First-principles data

In the lab, MgH2 (P42/mnm) shows a formation enthalpy of -75.3 kJ/mol (298.15 K). With r2SCAN+rVV10, we obtain for MgH2 (Pa-3) a formation enthalpy of -0.24 eV atom⁻¹.
Calculations on monoclinic TaW2Te6 (No. 8) with vdW-DF-cx yield a formation enthalpy of -0.14 eV atom⁻¹.
With DFT-r2SCAN, we obtain for tetragonal HfAg (No. 129) a formation enthalpy of -0.08 eV atom⁻¹.
Calculations on NaGaGe (P4/nmm) with DFT-r2SCAN yield a formation enthalpy of -0.19 eV atom⁻¹.
With DFT-r2SCAN, we obtain for orthorhombic NaCa3SiSb (No. 26) a formation enthalpy of -0.71 eV atom⁻¹.
Calculations on GeICl (Pnma) with r2SCAN+rVV10 yield a formation enthalpy of -0.62 eV atom⁻¹.
Calculations on monoclinic niobium oxide dibromide (No. 5) with optB86b-vdW yield a formation enthalpy of -1.64 eV atom⁻¹.
Calculations on orthorhombic KTaB2O6 (No. 31) with DFT-r2SCAN yield a formation enthalpy of -2.77 eV atom⁻¹.
With r2SCAN+rVV10, we obtain for rhombohedral Cs2Re2S5 (No. 167) a formation enthalpy of -0.95 eV atom⁻¹.
With r2SCAN+rVV10, we obtain for monoclinic Sr3SnTe4 (No. 8) a formation enthalpy of -1.58 eV atom⁻¹.
Calculations on orthorhombic Rb3NbTe4 (No. 36) with r2SCAN+rVV10 yield a formation enthalpy of -0.96 eV atom⁻¹.
Calculations on monoclinic AlSiP4 (No. 14) with DFT-r2SCAN yield a formation enthalpy of -0.22 eV atom⁻¹.
Calculations on orthorhombic BaCuScSe3 (No. 63) with DFT-r2SCAN yield a formation enthalpy of -1.74 eV atom⁻¹.
With r2SCAN+rVV10, we obtain for trigonal RaCd2As2 (No. 164) a formation enthalpy of -0.74 eV atom⁻¹.
With r2SCAN+rVV10, we obtain for hexagonal Li2PdPt (No. 187) a formation enthalpy of -0.48 eV atom⁻¹.
Calculations on hexagonal ZrNiGa (No. 189) with DFT-r2SCAN yield a formation enthalpy of -0.69 eV atom⁻¹.
With DFT-r2SCAN, we obtain for tetragonal La2Pd2O5 (No. 84) a formation enthalpy of -2.40 eV atom⁻¹.
With DFT-r2SCAN, we obtain for tetragonal DyInPb2 (No. 123) a formation enthalpy of -0.41 eV atom⁻¹.
Calculations on hexagonal Ba2Au4H (No. 187) with DFT-r2SCAN yield a formation enthalpy of -0.66 eV atom⁻¹.
Calculations on hexagonal HfZr3 (No. 194) with DFT-r2SCAN yield a formation enthalpy of 0.06 eV atom⁻¹.
Calculations on rhombohedral Mo3Al2B10 (No. 166) with r2SCAN+rVV10 yield a formation enthalpy of -0.24 eV atom⁻¹.
Experiment gives B2O3 (phase not stated) a formation enthalpy of -1270.4 kJ/mol, or -2.6334 eV/atom (298 K). Calculations on trigonal boron oxide (No. 152) with DFT-r2SCAN yield a formation enthalpy of -2.47 eV atom⁻¹.
With DFT-r2SCAN, we obtain for hexagonal Ti2WC2N (No. 194) a formation enthalpy of -1.02 eV atom⁻¹.
Calculations on trigonal Rb2TlI2Br (No. 164) with DFT-r2SCAN yield a formation enthalpy of -1.45 eV atom⁻¹.
With DFT-r2SCAN, we obtain for orthorhombic AgScS2 (No. 65) a formation enthalpy of -1.33 eV atom⁻¹.
Calculations on orthorhombic NiSi2P3 (No. 44) with DFT-r2SCAN yield a formation enthalpy of -0.32 eV atom⁻¹.
With DFT-HSE06, we obtain for rhombohedral ZnInPS (No. 160) a formation enthalpy of -0.59 eV atom⁻¹.
With r2SCAN+rVV10, we obtain for tetragonal sodium thiophosphate a formation enthalpy of -1.06 eV atom⁻¹.
Calculations on rhombohedral SrCaTi2O6 (No. 146) (NSP calculation) with r2SCAN+rVV10 yield a formation enthalpy of -3.50 eV atom⁻¹.
With DFT-PBEsol, we obtain for tetragonal ScTiIr5P2 (No. 123) a formation enthalpy of -0.92 eV atom⁻¹.
With r2SCAN+rVV10, we obtain for BaMg2F6 (P4/mmm) a formation enthalpy of -3.96 eV atom⁻¹.
Calculations on Bi2MgGeTe5 (P3m1) with DFT-r2SCAN yield a formation enthalpy of -0.36 eV atom⁻¹.